Computed values

* Al$_{2}$GeI$_{2}$ in #119, temperature: 300, bands: hse06, carriers: holes, doping: 19: r²SCAN's bands fitted to HSE06's (with spin-orbit coupling) SOC-included HSE06 gap of the input bands 2.04 eV